Calculated properties

According to PET-OMat-S (machine-learned potential), a Sc-on-Sn substitution (ScSn) in cubic OSSn [P213] (1 in 8) has a substitutional energy of -4.0 eV. At the PBEsol level, a Pb-on-La substitution (PbLa) in tetragonal CuLaOSe [P4/nmm] (1 in 8) shows a substitutional energy of 5.6 eV.